DFT results

With ωB97X-D3(BJ), we obtain for the reaction of Ir(CH3O)F5 with CH3OH to form Ir(CH3O)2F4 and HF in the gas phase a length of the reacting Ir–F bond in the first reactant of 1.86 Å, an Ir–F Mayer bond order in the first reactant (reacting bond) of 0.87, a first reactant's Hirshfeld charge on iridium of 0.81 e, a R_H–O (reacting bond in reactant 2) of 0.96 Å and a BO_Mayer(H–O) of the reacting bond in reactant 2 of 0.98.